Within transition-state theory on HSE06-D3(BJ)//r²SCAN+rVV10 (no better than guessing on published processes), the initial uptake of BCl3 with no inhibitor on Si(100)-(2×1) surface with two Cl per dimer (one on each atom) versus an amorphous SiO2 surface with 4.1 OH sites per nm² (precursor at 10 Pa) (remark: r2SCAN+rVV10 missed its lab check on sticking probabilities; first steps on ideal surfaces, not a film's selectivity; one patch of a glass that a learned potential made; the limits are for a further step that takes 1 s or no time; the slab has a lower form; this approach missed its lab check on selectivity) is found to have a lower bound on log10 of the ratio of the uptake rate on Cl-terminated Si to that on SiO2 at 400 °C of -28.7, a lower bound on log10 of the ratio of the uptake rate on Cl-terminated Si to that on SiO2 at 500 °C of -26.6, a lower bound on log10 of the ratio of the uptake rate on Cl-terminated Si to that on SiO2 at 600 °C of -24.9, an upper bound on log10 of the ratio of the uptake rate on Cl-terminated Si to that on SiO2 at 400 °C of -24.8, an upper bound on log10 of the ratio of the uptake rate on Cl-terminated Si to that on SiO2 at 500 °C of -21.7 and an upper bound on log10 of the ratio of the uptake rate on Cl-terminated Si to that on SiO2 at 600 °C of -19.3.